First-principles data

the gas-phase dissociation Ru(C2H4)(CO)2 → Ru(CO)2 + C2H4 by B2GP-PLYP-D3(BJ)//ωB97X-D3(BJ) (remark: not checked against measurements) -> energy required to break the bond at T = 0 K 1.65 eV
gas-phase dissociation GeCl3(acac) → GeCl2(acac) + Cl, acac: acetylacetonato by r2SCAN-D4//ωB97X-D3(BJ) (remark: not checked against measurements) -> energy required to break the bond at T = 0 K 3.35 eV
gas-phase dissociation HfCpCl → HfCp + Cl by B2GP-PLYP-D3(BJ)//ωB97X-D3(BJ) (remark: not checked against measurements; a ground state's spin is unsure; spin-contaminated) -> energy required to break the bond at T = 0 K 5.52 eV
cleavage of the SiHCl–Cl bond in gas-phase SiHCl2 by B2GP-PLYP-D3(BJ)//ωB97X-D3(BJ) (remark: not checked against measurements) -> energy required to break the bond at T = 0 K 3.37 eV
cleavage of the PtCl–Cl bond in gas-phase PtCl2 by ωB97M-V//ωB97X-D3(BJ) (remark: not checked against measurements) -> energy required to break the bond at T = 0 K 3.34 eV
cleavage of the CHF2–F bond in gas-phase CHF3 by CCSD(T)//ωB97X-D3(BJ) (remark: not checked against measurements) -> energy required to break the bond at T = 0 K 5.43 eV
gas-phase dissociation In(NHMe) → In + NHMe by PBE0-D3(BJ)//ωB97X-D3(BJ) (remark: not checked against measurements) -> energy required to break the bond at T = 0 K 2.58 eV
MoCl(OH) → MoCl + OH (gas phase) by ωB97M-V//ωB97X-D3(BJ) (remark: not checked against measurements) -> energy required to break the bond at T = 0 K 4.03 eV